GeS3Se3Sn2 [P3m1, trigonal] was studied in HSE06+D3(BJ), where its mean electron effective mass equals 0.41 electron masses.

H6RhY [R-3m, rhombohedral] was studied in DFT (PBEsol), where its mean electron effective mass equals 0.51 electron masses.

Within DFT (r2SCAN), Cl6IrLiTl2 [I4/m, tetragonal] (remark: doubtful) is found to have a mean electron effective mass of 0.87 electron masses.

Within DFT (r2SCAN), CsGaSe4Zn2 [I222, orthorhombic] is found to have a mean electron effective mass of 0.28 electron masses.

HgMg3Se4 [P-43m, cubic] was studied in DFT (LDA), where its mean electron effective mass equals 0.12 electron masses.

AlCd2KS4 [I-42m, tetragonal] was studied in hybrid DFT (HSE06), where its mean electron effective mass equals 0.21 electron masses.

HgMgS2 [P3m1, trigonal] was studied in TASK, where its mean electron effective mass equals 0.22 electron masses.

Cs3Fr2H6Rb [Cm, monoclinic] was studied in DFT (r2SCAN) (remark: doubtful), where its mean electron effective mass equals 0.45 electron masses.

Within DFT (PBEsol), Cd4S4SeZn [R3m, rhombohedral] is found to have a mean electron effective mass of 0.11 electron masses.

Within DFT (r2SCAN), BeHg2Se2Te [Cmc21, orthorhombic] is found to have a mean electron effective mass of 0.08 electron masses.

Within SCAN, Ag2CdS2Se2Si [Fmm2, orthorhombic] is found to have a mean electron effective mass of 0.16 electron masses.

Within DFT (PBEsol), Ba2ClGaO3 [P4/nmm, tetragonal] is found to have a mean electron effective mass of 0.36 electron masses.